First-principles data

gaseous Al(acac), name: (acetylacetonato)aluminium | ωB97M-V without VV10//ωB97X-D3(BJ) | dipole moment: 5.14 D
gaseous SiH2F2, name: difluorosilane | ωB97M-V without VV10//ωB97X-D3(BJ) | dipole moment: 1.52 D | mean static electronic polarizability: 3.86 Å³
gaseous InMe2(dmae), name: (2-dimethylaminoethoxo)dimethylindium | ωB97M-V without VV10//ωB97X-D3(BJ) | dipole moment: 4.53 D
gaseous Co(NH2)2Cp(CO) | ωB97X-D3(BJ) | dipole moment: 3.21 D
gaseous GeEt3Cl, name: chlorotriethylgermane | ωB97M-V without VV10//ωB97X-D3(BJ) | dipole moment: 2.81 D
gaseous SiCl2Br2, name: dibromodichlorosilane | ωB97M-V without VV10//ωB97X-D3(BJ) | dipole moment: 0.14 D | mean static electronic polarizability: 13.7 Å³
gaseous Ta(NtBu)(NH2)3, name: triamido(tert-butylimido)tantalum | ωB97M-V without VV10//ωB97X-D3(BJ) | dipole moment: 1.46 D
Li + Zr system (two neutral atoms in free space), lowest electronic state found, positive when Zr carries the partial positive charge | scalar-relativistic r2SCAN | dipole moment (0.1 Å apart): 0.48 D | dipole moment (0.125 Å apart): 0.47 D | dipole moment (0.15 Å apart): 0.48 D | dipole moment (0.2 Å apart): 0.54 D | dipole moment (0.25 Å apart): 0.62 D | dipole moment (0.3 Å apart): 0.69 D